PBEsol gives BaCaScNbO6 [R3] (remark: doubtful) a mh* (harmonic average over directions) of 3.353 m₀.
HSE06 gives Co6Ga4LiZn [No. 139] a theoretical electronic band gap of 0.0 eV.
LDA predicts that MgMn2PbTe4 [No. 160] (remark: not the ground state; doubtful: it includes the strain energy of another functional's geometry) has an E_form of 0.0 eV/atom.
r2SCAN predicts that AsBrSr2 [No. 166] has a volume of 33 Å^3/atom.
r2SCAN gives Ag3HfKTe4 [No. 215] (remark: without LO-TO splitting) an ω_max(Γ) of 208 cm-1.
PBEsol gives Nb11Ti [No. 65] (-2% uniaxial strain along [100]) (remark: doubtful: the k-mesh, or the interpolation on it, may be too coarse) an energy difference ΔE with respect to the unstrained lattice of 1.727 meV/atom and a uniaxial stress (+ tensile, − compressive) of -0.879 GPa.
PBEsol gives InSnTi [No. 63] a volume of 20 Å^3/atom.
r2SCAN gives Ti2W7 [No. 164] (on the lattice of Hf2W7) an average nearest-neighbor distance of 2.740 Å and an average distance from the Ti site to its 14 nearest neighbors of 2.976 Å.
PBEsol predicts that SbSc2Te [No. 166] (remark: without LO-TO splitting) has an ω_max(Γ) of 224 cm-1.
SevenNet-0 (machine-learned potential) predicts that CrO6RuTl [No. 149] has a single-crystal elastic constant C44 of 8.96 GPa, a Poisson's ratio (Hill) of 0.418, a longitudinal sound speed in the polycrystalline material of 3.797 km/s, a transverse elastic wave velocity in the polycrystal of 1.425 km/s and a θD from elastic constants of 208.4 K.
LAK predicts that HfPd4Sn3 [No. 166] has a DOS within ~0.2 eV of EF of 0.423 states/eV per atom.
PBEsol predicts that CdPb3S2SeTe [No. 107] has an E_form of -0.4 eV/atom.